DFT results

Formula & Space group & Case & Functional & Remark & Result \\
\hline
Ca2AuN & Cmcm & (110) surface, 3.4 Å slab & LDA & - & ionization potential 2.96 eV \\
YAsSe(010) surface & Pnma, orthorhombic & t$_{film}$ = 3.9 Å & WC & - & ionization potential 5.09 eV \\
AlPS$_{3}$Se & P1, triclinic & Co substitutional on Al, sublattice concentration 1/6 & r2SCAN+rVV10 & - & total spin moment per cell 4 μB; maximum local spin moment 2.446 μB \\
MgY$_{2}$Pd$_{3}$Al$_{4}$ & P-4m2, tetragonal & Pt substitutional on Pd (8-fold site), sublattice concentration 1/12 & HSE & - & energy of substitution -0.62 eV \\
Cd$_{2}$Zn$_{2}$S$_{3}$Te & R3m, rhombohedral & - & PET-OMat-S (machine-learned potential) & - & shear modulus (VRH average) 17.99 GPa; VRH-averaged elastic modulus E 48.26 GPa; elastic constant C$_{11}$ 73.88 GPa; elastic constant C$_{12}$ 35.83 GPa; elastic constant C$_{13}$ 34.07 GPa; elastic constant C$_{33}$ 104.6 GPa \\
Pd2Ge & P31m & Pb substituting for Ge (site 1 of 2), 1 in 9 & OFR2 & - & DOS within ~0.4 eV of E$_{F}$ 0.247 states/eV per atom \\
Ti5Ru3 & - & (110) film, about 9 Å thick, with Ni for the outermost Ru & HISS & - & theoretical E$_{gap}$ 0.00 eV \\
BaSr$_{3}$Au$_{6}$ & Amm2, orthorhombic & - & r²SCAN & - & crystal density 9.281 g/cm^3; mean nearest-neighbour (NN) spacing 2.988 Å; cell parameter a 4.662 Å; length of lattice vector b 4.138 Å; unit-cell parameter c 29.35 Å; average distance from Ba to its 7 nearest neighbors 3.288 Å \\
Cu$_{2}$Zn$_{3}$(100) surface & Fdd2, orthorhombic & t$_{film}$ = 6.5 Å & r²SCAN & doubtful: the cells may differ in a second way, such as a distortion that only some of them made, so their differences needn't come from the stated change & WF 4.76 eV \\
MgHgPbSiP$_{4}$ & I-4, tetragonal & - & WC & doubtful: it includes the strain energy of another functional's geometry & ΔH$_{f}$ -0.11 eV atom⁻¹ \\
MoZn3 & Pm-3m & (111) surface, 6.6 Å film & MS1 & - & DOS within ~0.2 eV of E$_{F}$ 0.877 states/eV per atom \\
PoSe$_{3}$ & Im-3m, cubic & - & GGA-PBEsol & doubtful & alloy formation energy referenced to the Pm-3m phases of polonium and selenium 18.03 meV atom⁻¹ \\
NaSrBO$_{3}$ & P2$_{1}$/c, monoclinic & neutral Sr vacancy defect, 48 atoms/cell & r²SCAN & - & theoretical maximum bandgap in the neighbourhood of the Fermi energy 4.592 eV; theoretical E$_{gap}$ (HOMO-LUMO) 0.000 eV \\
Zr$_{2}$Co$_{3}$Al(10-10) surface & P6$_{3}$/mmc, hexagonal & t$_{film}$ = 4.4 Å & PBEsol+DMFT & - & theoretical E$_{gap}$ 0.00 eV \\
Na3HoCl6 & P21/c & (010) surface, 3.6 Å film & HSE03 & - & theoretical E$_{gap}$ 3.56 eV \\
V15Ru & Pm-3m & neutral V vacancy (site 3 of 4), 32-atom cell & HSE & - & DOS within ~0.4 eV of E$_{F}$ 1.034 states/eV per atom \\